crystal  symmetry  system  theory  remark  result
ordered Sn0.25Si0.75O2  C2/m, No. 12  +4.5% shear strain between [100] and [010]  HSE06@PBE  -  calculated bandgap energy 5.0 eV
wurtzite MgS  -  started as Cmc21  B3LYP  -  calculated min. direct gap 4.993 eV
MnP-type PtGe  Pnma, No. 62  +0.5% biaxial strain in the (001) plane  PBE  -  near-Fermi-level density of states (DOS, window half-width ≈ 0.2 eV) 0.272 states/eV per atom; strain-induced change in total energy 0.588 meV atom⁻¹; mean in-plane normal stress in the tension-positive convention 1.027 GPa
PdCoOS  R3m, No. 160  +2.4% uniaxial strain along [0001]  r2SCAN  -  average band velocity magnitude at E_F 3.624 10⁵ m/s
GaBP2  P3m1, No. 156  -1% biaxial strain in the (0001) plane  PW91  without LO-TO splitting  highest Γ-point phonon frequency 697 cm-1
FePdPt2  P4/mmm, No. 123  -  revTPSS  not the ground state  magnetization M 1.1 Bohr magnetons per atom
CsAuCuCl3  Ama2, No. 40  -  PBE  -  distance from Cu to its farthest first-shell neighbor 2.263 angstrom
Mg2ZnO3  P-6m2, No. 187  +2.4% uniaxial strain along [1-100], other dimensions held  PBE  -  average nearest-neighbor distance ⟨d_NN⟩ 2.052 angstrom; distance from magnesium to the closest atom in its first coordination shell 2.052 angstrom; distance from Mg to its farthest first-shell neighbor 2.166 angstrom
β-CoGa  -  -4.5% biaxial strain in the (001) plane  r2SCAN  doubtful: differences from other cells or methods may come from unequal k-meshes, smearings or other settings; without LO-TO splitting  highest Γ-point phonon frequency 269 cm-1
ordered Hg0.5Zn0.5Te  P3m1, No. 156  -  LDA  doubtful: so small a gap may close between the k-points  calculated bandgap energy 0.1 eV
CrMn2GaN  P4/mmm, No. 123  -3% biaxial strain in the (001) plane  rVV10  -  magnetization M 0.4 Bohr magnetons per atom
Y2InN3  P-3m1, No. 164  at 15 GPa  r2SCAN  -  average volume per atom 13 A^3/atom
MnTi2PbO6  R3, No. 146  -  LDA  doubtful: it includes the strain energy of another functional's geometry  formation energy from the elements -2.7 eV per atom
Sc2InN3  Immm, No. 71  -1.2% biaxial strain in the (001) plane  PET-OMAD-S (machine-learned potential)  without LO-TO splitting  highest Γ-point phonon frequency 553 cm-1
AlB2-type NbB2  -  +2.4% biaxial strain in the (0001) plane  r2SCAN  -  average volume per atom 9 A^3/atom
Si2CGe  Cm  -  PBE  -  lattice constant a 10.95 angstrom; b 3.110 angstrom; c-axis length 11.27 angstrom; crystal density 3.930 g/cm³; average nearest-neighbor distance ⟨d_NN⟩ 2.074 angstrom; conventional unit cell angle β 111.5 deg